cubic ZnS (F-43m) with Ga on 6.25% of the Zn sites (1.6×10²¹ cm⁻³), periodic array of neutral dopants, at the undoped r2SCAN lattice, no spin-orbit coupling / TASK on r2SCAN geometries (remark: not checked against measurements; the conduction band edge is ill-defined) / shift on doping of the lowest level into which the conduction band edge splits (majority spin) -1.158 eV / spectral weight of the lowest level into which the conduction band edge splits (majority spin) 34 % / shift on doping of the second-lowest level into which the conduction band edge splits (majority spin) 0.313 eV / spectral weight of the second-lowest level into which the conduction band edge splits (majority spin) 64 %
Fd-3m Ge_(1−x)Zn_x with x = 1.56% (6.8×10²⁰ substitutional Zn atoms per cm³), periodic array of neutral dopants, at the undoped r2SCAN lattice, no spin-orbit coupling, conduction band edge taken at L / TASK on r2SCAN geometries (remark: not checked against measurements) / shift on doping of the lowest level into which the conduction band edge splits 0.067 eV / spectral weight of the lowest level into which the conduction band edge splits 74 % / shift on doping of the second-lowest level into which the conduction band edge splits 0.287 eV / spectral weight of the second-lowest level into which the conduction band edge splits 15 %